Formula, Case, Theory, Remark, Shortest carbon-silicon distance [angstrom], Q_Bader of solute C [e], Atomic volume of the C solute (Voronoi) [Å^3]
interstitial C at the Σ17 (1 5̄ 5)/(7̄ 1̄ 1) asymmetric grain boundary (61.9°) in fluorite CoSi₂, "site ranked 35 of 107 by stability with a machine-learned interatomic potential (1 = most stable), 0.99 solute atoms/nm²", r²SCAN, it moved off that site as it relaxed; may depend on the cell's size, 1.84, -2.36, 10.0
104° asymmetric (2 3̄ 5)/(1̄ 0 1̄) grain boundary in NiSi (structure type MnP) decorated with C interstitials, "site ranked 47 of 147 by stability with a machine-learned interatomic potential (1 = most stable), 0.79 solute atoms/nm²", r²SCAN, the solute changed the boundary's structure; may depend on the cell's size, 1.93, -2.10, 9.4